- ZrTcAl (Cmcm, #63): r²SCAN magnetic moment 0.00 μB per atom
- KFe4RuO8 (P-31m): r2SCAN+U magnetic moment 0.07 μB per atom
- SrCu2O2 (I4/mmm, #139): r²SCAN magnetic moment 0.00 μB per atom
- AgCaCrF6 (P-31c, #163): r2SCAN+U (remark: the magnetic order is undecided) magnetic moment 0.33 μB per atom
- LiNiFeO4 (C2/m, #12): r²SCAN magnetic moment 0.43 μB per atom
- Cs2NaIrI6 (Fm-3m, #225): r2SCAN+rVV10 magnetic moment 0.00 μB per atom
- BaCa2Br6 (P-31m, #162): PBE magnetic moment 0.00 μB per atom
- Ac6Mn4P4O7 (P-4m2, #115): r²SCAN magnetic moment 0.00 μB per atom
- Ba4ZnTiOs2O12 (R-3m, #166): r²SCAN magnetic moment 0.00 μB per atom
- FeCl3 (R-3c): r2SCAN+U magnetic moment 0.00 μB per atom
- ScIn7 (Fm-3m, #225): r²SCAN magnetic moment 0.00 μB per atom
- ClO2F (Cm, #8): HSE06+D3 magnetic moment 0.00 μB per atom